First-principles data

Compound; Symmetry; Case; Functional; Remark; Result
ordered Cd0.75Hg0.25S0.75Se0.25; Cm; (010) face, 6.3 Å thick; r2SCAN+D4; -; computed band gap 2.06 eV
Mg2Au9; C2/m; (001) face, 6.2 Å thick; DFT-HSE06; -; work function 4.83 eV
MgPt6Pd; Fm-3m; -; DFT-r2SCAN; -; lattice constant a 7.855 Å
AgHg2InSe4; I-42m; neutral H at an interstitial site (H_i), relative to the pure elements, supercell of 32 atoms; DFT-HSE06; doubtful: it includes the strain energy of another functional's geometry; energy of formation 1.49 eV